First-principles data

LiMnSeTe (Cm), +1.5% uniaxial strain along [100] by PBEsol -> V/N 24.2 A^3/atom
Ga6InN2Sb5 (R3m) by PBEsol -> calculated electronic band gap 0.00 eV
Pb3Ti2SnO9 (P4mm), +0.75% biaxial strain in the (001) plane by PBEsol -> a-axis lattice constant 3.972 Å, unit-cell parameter c 12.24 Å, density 8.426 g/cc, average nearest-neighbour interatomic distance 2.058 Å, shortest Sn nearest-neighbour distance 1.996 Å, longest Sn–X distance (X = first-shell neighbor) 2.026 Å
VTaS5 (C2/m) by PBEsol -> average nearest-neighbor distance at the 2-coordinate S site 2.266 Å
fcc Pt by LDA -> electronic DOS in a window of about ±0.2 eV centered on the Fermi energy 1.746 states/eV per atom, avg. Fermi velocity vF 4.520 10⁵ m/s, orientationally averaged unscreened plasma frequency 9.050 eV, orientationally averaged ρλ figure of merit 3.369 10⁻¹⁶ Ω m²; vs experiment: plasma energy = 5.15 eV (fcc, optical)
YInN2 (C2/m) by PBEsol -> V/N 13.5 A^3/atom
VSiCSn (R3m) by vdW-DF-C09 -> electronic DOS in a window of about ±0.2 eV centered on the Fermi energy 0.688 states/eV per atom, avg. Fermi velocity vF 2.269 10⁵ m/s, spin polarization around the Fermi energy 46.28 %, largest local spin magnetic moment μ_spin 1.403 μB
ordered Sn0.5Ge0.5O2 (Cmmm), (001) biaxial strain, ε = +3% by GW (G0W0 from PBE) -> calculated electronic band gap 2.32 eV
MoSbF (P-6m2) by rev-vdW-DF2 -> net spin moment 0.33 μ_B/atom
WMoGe2Si2 (Amm2), +1% biaxial strain in the (001) plane by PBE -> V/N 14.7 A^3/atom
B1 NaI by SCAN -> isotropic Young's modulus in the Voigt–Reuss–Hill (VRH) scheme 25.53 GPa, elastic constant C11 40.08 GPa; vs experiment: Young's modulus = 22 GPa, C11 = 30.3 GPa (295 K)
ordered Hg0.125Zn0.875Te (Pm), (010) biaxial strain, ε = +1.5% by Stillinger-Weber (force field) -> strain energy 3.279 meV/atom, mean in-plane normal stress in the tension-positive convention 1.201 GPa
Ti3SrBa2O9 (P4mm), under biaxial strain of +3% in the (100) plane, other dimensions fixed by optB88-vdW -> calculated electronic band gap 1.80 eV
Co2Ir (P-3m1) by MACE-MPA-0 (machine-learned potential) (remark: not the ground state; without LO-TO splitting) -> highest optical phonon frequency at Γ 236 cm⁻¹
AlKF4 (I-4m2) by PBE (remark: doubtful) -> unit-cell parameter c 3.764 Å
NbW (P21/m), at 12 GPa by PET-MAD-S 1.6 (machine-learned potential) -> V/N 15.9 A^3/atom
ZrSiO4 (I4_1/amd), -3% axial strain in the [110] direction by PBE -> static relative permittivity 13.4; vs experiment: unstrained ZrSiO4 (zircon, I41/amd): static permittivity = 12.5
cubic TiBaO3 (Pm-3m) by r²SCAN -> electron effective mass m* 0.62 m_e; vs experiment: TiBaO3 (P4mm): electron mass = 6.5 m_e
ordered Mg0.5Hg0.5I2 (P-4m2), (001) biaxial strain, ε = -1.5% by PBE+D3(BJ) -> lowest optical-branch frequency at the BZ center (negative for an imaginary mode) 14.13 cm⁻¹
Mn2La2GeO9 (C2/m) by r²SCAN -> net spin moment 0.43 μ_B/atom
TiNb2Mo5 (Cm), -2.4% biaxial strain in the (001) plane, other dimensions held by r²SCAN -> calculated electronic band gap 0.00 eV
ScInAlGaO6 (R3), -0.75% biaxial strain in the (0001) plane by PBEsol -> calculated direct band gap 3.173 eV
W3CrC2N2 (Fmm2), (001) biaxial strain, ε = +1.2% by r²SCAN -> calculated electronic band gap 0.00 eV
MoGeSi (I4mm), (001) biaxial strain, ε = +1% by PBEsol (remark: doubtful) -> electronic DOS in a window of about ±0.2 eV centered on the Fermi energy 0.117 states/eV per atom